Calculated properties

MACE-MPA-0 (machine-learned potential) gives tetragonal Sc3Pt2Ga [P4/mmm] (remark: without LO-TO splitting) an ω_max(Γ) of 220 cm⁻¹.
SevenNet-l3i5 (machine-learned potential) gives MgLa2 [Cmcm] (remark: without LO-TO splitting) an ω_max(Γ) of 174 cm⁻¹.